Calculated properties

DFT-PBEsol predicts that cadmium tin diphosphide (CdSnP₂) (P4̄m2) has a ΔEf of -0.06 eV per atom. As measured, CdSnP2 (I-42d) has a formation enthalpy of -89.8 kJ/mol.

optB88-vdW predicts that Ta₅Fe₄Cu (P4/mmm) (remark: doubtful: it includes the strain energy of another functional's geometry) has a ΔEf of -0.10 eV per atom.

DFT-HSE06 predicts that Pt₄Ag₃ (R3) (remark: doubtful: it includes the strain energy of another functional's geometry) has a ΔEf of -0.02 eV per atom.

r²SCAN+rVV10 predicts that SrHgS₂O₈ (R3̄) (remark: doubtful: it includes the strain energy of another functional's geometry) has a ΔEf of -1.86 eV per atom.